- TlNaCdSnS4 [I-4]: r2SCAN min. optical phonon freq. at Γ (imag. as negative) 40.92 cm⁻¹
- Mg2Cd4S3Se3 [P3m1], P = 1.5 GPa: PBEsol min. optical phonon freq. at Γ (imag. as negative) 22.20 cm⁻¹
- Pd2Cu3In [P-62m]: PET-MAD-S 1.6 (machine-learned potential) min. optical phonon freq. at Γ (imag. as negative) 63.36 cm⁻¹
- La3Zn2Ga [P4/mmm], +1.5% biaxial strain in the (100) plane: HSE06 min. optical phonon freq. at Γ (imag. as negative) 56.13 cm⁻¹
- Co6N [P-31m]: MACE-MPA-0 (machine-learned potential) min. optical phonon freq. at Γ (imag. as negative) 134.5 cm⁻¹
- NbIr3 [P63/mmc]: PET-OMat-S (machine-learned potential) min. optical phonon freq. at Γ (imag. as negative) 101.5 cm⁻¹
- In2Te5 [C2/m], +2.25% uniaxial strain along [010]: rVV10 min. optical phonon freq. at Γ (imag. as negative) 31.85 cm⁻¹
- InGa3P2Sb2 [Pm]: PET-OMat-S (machine-learned potential) min. optical phonon freq. at Γ (imag. as negative) 28.81 cm⁻¹
- LaMo2Si2C [P4/mmm]: PET-OMAD-S (machine-learned potential) min. optical phonon freq. at Γ (imag. as negative) 112.8 cm⁻¹
- In2Ga3P2As3 [Imm2], +1% biaxial strain in the (001) plane: PBEsol min. optical phonon freq. at Γ (imag. as negative) 48.63 cm⁻¹
- TaNbIn [I4mm]: PET-OMat-S (machine-learned potential) min. optical phonon freq. at Γ (imag. as negative) 142.0 cm⁻¹
- GaSeCl [P21/m]: PET-OMat-S+D3(BJ) (machine-learned potential) min. optical phonon freq. at Γ (imag. as negative) 58.56 cm⁻¹